Within LAK on r²SCAN geometries, a Ga atom (with a share of the trapped electrons; neighbours O at 1.86, 1.90 and 1.98 Å; nearest metal Ga at 2.36 Å; 3.91 Å from the defect) at an O vacancy holding one H (charge -1; as H on metal; the missing O was bonded to 3 Ga; nearest metals Ga at 1.6 Å, Ga at 1.9 Å, Ga at 2.4 Å, Ga at 3.2 Å and Ga at 3.5 Å) in non-crystalline Ga2O3 (remark: such values missed their lab check; a learned potential made the glass; metals trap two of the electrons, and in HSE06 such forms are almost never as stable as charge +1) is found to have a quadrupole coupling C_Q of ⁷¹Ga of 28.7 MHz and a field-gradient asymmetry η of 0.76.